When substitutional rhodium on the indium site in cubic InAs in F-43m is calculated with DD-RSH-CAM, the shortest Rh–As bond length, q = 0 is 2.38 angstrom and the off-centre displacement of the Rh atom at charge 0 is 0.21 angstrom.